Calculated properties

compound	symmetry	case	theory	remark	true shear stress (at 1.92% shear strain) [GPa]	true shear stress (at 2.4% shear strain) [GPa]	true shear stress (at 3.5% shear strain) [GPa]	true shear stress (at 5.2% shear strain) [GPa]	true shear stress (at 7% shear strain) [GPa]	true shear stress (at 8.8% shear strain) [GPa]
tetragonal BaTiO$_{3}$	P4mm, #99	tetragonal perovskite structure, in shear on (010) along [101], other stresses relaxed	RPBE	in r2SCAN the structure is unstable, or nearly so, even before it's strained; the structure may change to another form before the highest stress	0.42	0.76	1.49	2.53	3.35	3.81